{"formula": "amorphous HfO2 with 6.7 OH/nm² after Ru(chd)(CO)3 → Ru(chd)(CO)2* + CO", "case": "H2 adsorbed, slab cell with a surface area of 1.19 nm²", "xc": "optB88-vdW//r²SCAN+rVV10", "remark": "not checked against measurements; one patch of a glass that a learned potential made", "adsorption energy of the intact molecule, negative when bound [eV]": -0.12}